Compound	Space group	System	Method	γ_surf [J/m2]
Ag₂BeGeS₄	I4̄, No. 82	(101) surface plane	DFT-r2SCAN	0.5
TiWRe	Cmcm, No. 63	(001) surface plane	DFT-r2SCAN	3.2